DFT results

1. SrSn (space group Cmcm): DFT (r2SCAN) compression modulus 36 GPa
2. Ge<sub>8</sub>Sn<sub>3</sub>Te<sub>12</sub>Ti (space group Cm): r²SCAN+rVV10 compression modulus 36 GPa